DFT results

r2SCAN+rVV10 run on Nb₃As₄ (niobium arsenide) (#194) finished: net spin moment = 0.00 Bohr magnetons per atom
r2SCAN+rVV10 run on TaFe₂As₃ (tantalum iron arsenide) (#31) (remark: the magnetic order is undecided) finished: net spin moment = 0.01 Bohr magnetons per atom
r2SCAN+rVV10 run on MgMnGeTe3 (Pmn21) finished: net spin moment = 0.00 Bohr magnetons per atom
r2SCAN run on MnIr₄Ge (manganese iridium germanide) (#164) finished: net spin moment = 0.00 Bohr magnetons per atom